PET-OMat-S (machine-learned potential) predicts that ordered GaP0.5As0.5 [Pmn21] has a θ_D^el of 361.1 K.

GGA-PBE gives ZrTaSi2 [Pmmm] a θ_D^el of 372.3 K.

PET-OMAD-S (machine-learned potential) gives In2Ga3N2As3 [Imm2] a θ_D^el of 320.4 K.

GGA-PBEsol predicts that BaCdC2O6 [R-3m] has a θ_D^el of 311.2 K.

GGA-PBEsol predicts that MoZrCN [P4/mmm] (lattice parameters set to HfZrCN values) has a θ_D^el of 620.8 K.

GGA-PBE gives MnSiO4 [Cmmm] (remark: not the ground state) a θ_D^el of 893.6 K.

GGA-PBE gives CuPt-ordered InGaSb2 [R3m] (remark: doubtful) a θ_D^el of 209.4 K.

PET-OMat-S (machine-learned potential) predicts that Ga4Al3As7 [R3m] has a θ_D^el of 341.9 K.

PET-MAD-S 1.6 (machine-learned potential) predicts that YN [P63/mmc] (started as NiAs type) has a θ_D^el of 530.2 K.

GGA-PBE gives MgPb3 [P-6m2] a θ_D^el of 102.3 K.

r²SCAN predicts that In2AlAs3 [I-4m2] has a θ_D^el of 286.7 K.

GGA-PBEsol gives Pd3Cu [I4/mmm] a θ_D^el of 310.9 K.